Simulation summary

With HSE06, we obtain for ScSbTe$_3$ [No. 70] a magnetic moment of 0.00 μ_B/atom.
Calculations on WB3As5 [P63mc] with r2SCAN yield a magnetic moment of 0.00 μ_B/atom.
Calculations on TiCu5AgBe3 [P4mm, #99] with r2SCAN (remark: the magnetic order is undecided) yield a magnetic moment of 0.08 μ_B/atom.
With r2SCAN, we obtain for Na$_2$Pt$_3$P [No. 166] a magnetic moment of 0.00 μ_B/atom.
Calculations on AlOF [No. 63] with r2SCAN yield a magnetic moment of 0.00 μ_B/atom.
Calculations on Mn$_3$TaO$_8$ [No. 1] with HSE06 (remark: the magnetic order is undecided) yield a magnetic moment of 0.17 μ_B/atom.
With r2SCANh, we obtain for BaCd(O$_2$)$_2$ [No. 88] a magnetic moment of 0.00 μ_B/atom.
Calculations on BaCaMgWN$_4$ [No. 14] with r2SCAN yield a magnetic moment of 0.00 μ_B/atom.
Calculations on Sn$_2$MoS$_2$ [No. 38] with vdW-DF-cx yield a magnetic moment of 0.00 μ_B/atom.
With r2SCAN+U, we obtain for CuPt$_2$O$_4$ [No. 88] a magnetic moment of 0.00 μ_B/atom.
With r2SCAN+U, we obtain for FeO [No. 15] a magnetic moment of 0.00 μ_B/atom.
Calculations on CdZnSbAs [No. 14] with r2SCAN yield a magnetic moment of 0.00 μ_B/atom.
Calculations on CaZrSb [No. 129] with r2SCAN yield a magnetic moment of 0.00 μ_B/atom.
With r2SCAN+rVV10, we obtain for CsTi$_3$Te$_3$ [No. 176] (remark: the magnetic order is undecided) a magnetic moment of 0.71 μ_B/atom.
With r2SCAN, we obtain for Co$_3$GeSi$_5$ [No. 64] a magnetic moment of 0.00 μ_B/atom.
With r2SCAN, we obtain for ZnZrN2 [Pmc21] a magnetic moment of 0.00 μ_B/atom.
With r2SCAN, we obtain for Chevrel-phase ThMo$_6$S$_8$ a magnetic moment of 0.00 μ_B/atom.
Calculations on SrSiO$_3$ [No. 2] with r2SCAN yield a magnetic moment of 0.00 μ_B/atom.
With r2SCAN+rVV10, we obtain for Hg2AsO3 [P-31m] a magnetic moment of 0.00 μ_B/atom.
Calculations on TiV$_2$O$_7$ [No. 61] with r2SCAN+U yield a magnetic moment of 0.00 μ_B/atom.
Calculations on Li$_2$CdBr$_4$ [No. 65] with r2SCAN+rVV10 yield a magnetic moment of 0.00 μ_B/atom.
Calculations on KSrTiTaO6 [F-43m] with r2SCAN yield a magnetic moment of 0.00 μ_B/atom.
Calculations on BeTaTe [Cmcm] with r2SCAN yield a magnetic moment of 0.00 μ_B/atom.
With r2SCAN, we obtain for ZrGe$_2$ [No. 63] a magnetic moment of 0.00 μ_B/atom.